Simulation summary

| Formula | Space group | Case | Theory | Remark | Initial-state O 1s core-level binding energy shift relative to the pristine crystal for an atom 1.6 Å from the defect center [eV] | Initial-state O 1s core-level binding energy shift relative to the pristine crystal for an atom 2.0 Å from the defect center [eV] | Initial-state O 1s core-level binding energy shift relative to the pristine crystal for an atom 2.2 Å from the defect center [eV] | Initial-state O 1s core-level binding energy shift relative to the pristine crystal for an atom 2.7 Å from the defect center [eV] | Initial-state O 1s core-level binding-energy shift relative to the perfect crystal (single atom 2.8 Å from the defect center, lower value of the 2 inequivalent sites at that distance) [eV] | Initial-state O 1s core-level binding energy shift relative to the pristine crystal for an atom 2.8 Å from the defect center (higher value of 2 inequivalent site types at that distance) [eV] |
|---|---|---|---|---|---|---|---|---|---|---|
| ordered Hf0.5Zr0.5O2 | Pc, #7 | yttrium-strontium pair (YZr–SrHf), polar o-phase, (001) planes stacked Hf/Zr/Hf/Zr, q = -1 | DFT-r2SCAN | such values missed their lab check | 2.68 | -0.56 | -0.50 | -0.52 | -0.46 | 2.35 |